Calculated properties

| Crystal | Case | Functional | Remark | Reaction threshold energy from thermochemistry at 0 K [eV] |
|---|---|---|---|---|
| the gas-phase ion-pair formation e⁻ + TaCl4(OAc) → TaCl3(OAc)⁺ + Cl⁻ + e⁻ | - | PBE0-D3(BJ)//ωB97X-D3(BJ) | not checked against measurements | 7.01 |
| gas-phase EI fragmentation of Cu(allyl) giving [allyl]⁺ + Cu + 2e⁻ | - | PBE0-D3(BJ)//ωB97X-D3(BJ) | not checked against measurements | 9.85 |
| the gas-phase dissociative ionization e⁻ + AlCl(NMe2) → AlCl⁺ + NMe2 + 2 e⁻ | - | r2SCAN-D4//ωB97X-D3(BJ) | not checked against measurements | 10.99 |
| gas-phase ion-pair formation e⁻ + Mo(CO)3(CNMe) → Mo(CO)3⁺ + CNMe⁻ (as loosely held pieces) + e⁻ | CNMe: methyl isocyanide | B2GP-PLYP-D3(BJ)//ωB97X-D3(BJ) | not checked against measurements | 10.31 |
| gas-phase electron-impact dissociative ionization ZrCl3(NCO) + e⁻ → NCO⁺ + ZrCl3 + 2e⁻ | - | B2GP-PLYP-D3(BJ)//ωB97X-D3(BJ) | not checked against measurements | 16.92 |
| gas-phase DEA pathway of Ta(CF3)Cl4 with TaCl4⁻ as the ionic fragment and CF3 as the neutral fragment | - | B2GP-PLYP-D3(BJ)//ωB97X-D3(BJ) | not checked against measurements; a ground state's spin is unsure | 0.44 |
| gas-phase electron-impact dissociative ionization GeH(OH)3 + e⁻ → OH⁺ + GeH(OH)2 + 2e⁻ | - | r2SCAN-D4//ωB97X-D3(BJ) | not checked against measurements | 17.29 |
| gas-phase dissociative electron attachment e⁻ + Zr(OMe)3(SMe) → Zr(OMe)3 + SMe⁻ | - | r2SCAN-D4//ωB97X-D3(BJ) | not checked against measurements | 1.85 |
| gas-phase electron-impact dissociative ionization e + SnCl3(NCO) → SnCl2(NCO)⁺ + Cl + 2e | - | PBE0-D3(BJ)//ωB97X-D3(BJ) | not checked against measurements | 12.15 |
| gas-phase ion-pair formation e⁻ + AlH2(NHtBu) → AlH(NHtBu)⁺ + H⁻ + e⁻ | - | PBE0-D3(BJ)//ωB97X-D3(BJ) | not checked against measurements | 9.06 |
| the gas-phase dissociative electron attachment e⁻ + Mo(O2CH)3 → Mo(O2CH)2⁻ (rearranged) + O2CH | - | r2SCAN-D4//ωB97X-D3(BJ) | not checked against measurements; a ground state's spin is unsure | 3.25 |
| dissociative attachment process e + OsI3 → I + OsI2⁻ in the gas phase | - | PBE0-D3(BJ)//ωB97X-D3(BJ) | not checked against measurements | -0.54 |